Simulation summary

When an O atom (bonded to 1 In and 2 Ga; 3.01 Å from the defect) at interstitial H (charge -1; as H on metal; nearest metals In at 1.8 Å, In at 2.0 Å, Ga at 3.1 Å, Ga at 3.5 Å and Ga at 3.7 Å) in amorphous In-Ga oxide (In:Ga = 1:1) is calculated with LAK on r2SCAN geometries (remark: such values missed their lab check; a learned potential made the glass; usually not the lowest form at this charge), the quadrupole coupling C_Q of ¹⁷O is 4.98 MHz.

We ran RPBE on Mg migration along the coincidence-lattice interface of Cu(111) with Si-terminated 3C-SiC(111) (matched at 13:9 surface cells, rotated by 13.9°, SiC strained by -1.4% and -1.4%) (remark: the same calculation in r2SCAN missed its lab check; an idealized interface) and found that its migration barrier of the pair of substitutional Mg and a vacancy on Cu sites (along [-101]) is 0.71 eV and its migration barrier of the pair of substitutional Mg and a vacancy on Cu sites (along [1-21]) is 0.71 eV.

When the aqueous cleavage of the Ti-N bond of Ti(OOH)(OH)2-NHTi(OH)3 (a cluster model of titanium nitride in peroxide) by HCl (3 further explicit waters, etchant at 1 mol/L, its parts already together, an alternative to the lowest path found, a path on which the metal first binds the new group) is calculated with ωB97M-V/C-PCM//B3LYP-D4 (remark: this method missed its lab check; rough, as a constrained structure stands in for a saddle; the metal has fewer neighbors than in many solids, so may react far more easily than its film; the metal may hold too few waters; ωB97M-V's barriers on metals are below measured ones; forms with a further bridge, which can be much lower, were left out), the Gibbs energy barrier at 25 °C (largest rise from the reactants or any minimum reached first) is 76.3 kJ/mol.

We ran TASK on an interface-near V_Ge in pseudomorphically strained Ge on Si(001) (0.7 Å into the Ge from interface 1, at a site bonded to 2 Ge + 2 Si) (remark: one site in one model; the same calculation in HSE06 missed its lab check) and found that its effective correlation energy U (charge -1) is 0.24 eV.

We ran r2SCAN+rVV10 with HSE06 band edges on C on Mg's site in MgZnSe2 (P-4m2) (an ordered alloy) and found that its highest stable charge is 2 e and its lowest stable charge is -2 e.

When the point defect N_{O} in HfZrO4 (#7) (on the O site with 2 Hf + 2 Zr neighbours at a mean 2.19 Å, net spin 0 μB at charge +7 and 1 μB at charge +6, in a metastable form at charge +6) is calculated with HSE (remark: it has rearranged away from the named sites; one charge is never the lowest (negative U); an unsure charge correction; a lower structure may be missing; the host also self-traps holes; such energies were too low in their lab check), the vertical emission energy if radiative (hole capture at charge +6) is 2.59 eV.

We ran r²SCAN on Si (#194) (hexagonal-diamond structure, in tension along [2-1-10], other stresses relaxed) and found that its transverse strain (perpendicular to the load and to [0001], at 15% tensile strain) is -4.5 %, its transverse strain (perpendicular to the load and to [0001], at 17.5% tensile strain) is -5.3 %, its transverse strain (perpendicular to the load and to [0001], at 20% tensile strain) is -6.2 %, its transverse strain (perpendicular to the load and to [0001], at 22.5% tensile strain) is -7.7 %, its transverse strain (perpendicular to the load and to [0001], at 25% tensile strain) is -9.5 % and its transverse strain (perpendicular to the load and to [0001], at 25.6% tensile strain) is -10.1 %.

When the ligand redistribution HfI4(g) + GeH4(g) → HfHI3(g) + GeH3I(g) is calculated with PW6B95-D3(BJ)//ωB97X-D3(BJ) (remark: not checked against measurements; the saddle lies below the separated products), the activation enthalpy at 298 K (from separated reactants, singlet path) is 106.7 kJ/mol.